Formula; Space group; Case; Method; Remark; Result
YNi2B2C (100); I4/mmm; slab thickness = 5.3 Å; r2SCAN; -; density of states within about 0.2 eV of the Fermi energy 0.491 states/eV per atom
AuCuBi (100); P4/nmm; slab thickness = 6.3 Å; PBEsol; -; density of states within about 0.2 eV of the Fermi energy 0.562 states/eV per atom
hcp Co (0001); P6_3/mmc; slab thickness = 10.1 Å; WC; -; "density of states within about 0.2 eV of the Fermi energy 0.994 states/eV per atom; near-EF spin polarization -67.84 %; max. atomic spin moment ms 1.742 μB"
LiBe2PbGe; P4/nmm; (100) surface, 5.9 Å film; PBE; doubtful; density of states within about 0.2 eV of the Fermi energy 0.322 states/eV per atom
PtPb4; Ccce; -; PBE; doubtful; density of states within about 0.2 eV of the Fermi energy 0.474 states/eV per atom
TaWSe4; Cm; sheet, 2-layer slab; PBE+D3(BJ); -; density of states within about 0.2 eV of the Fermi energy 0.559 states/eV per atom
TlGaSeTe; R3m; sheet, 3-layer slab; PBE+D3; -; density of states within about 0.2 eV of the Fermi energy 0.100 states/eV per atom
HfZrCN (010); P2_1/m; slab thickness = 9.7 Å; PBEsol; -; density of states within about 0.2 eV of the Fermi energy 0.379 states/eV per atom